First-principles data

We ran r2SCAN+rVV10 on VSe5 (Cmcm, no. 63) and found that its ΔEf is -0.42 eV atom⁻¹.